Calculated properties

derived from HSE06, and from the study of doping limits (r²SCAN+rVV10, against HSE06's band edges) predicts that Na2Al2Si2Te2Se5S in No. 1 has a Fermi energy range ΔE_F between the two doping limits of 0.61 eV.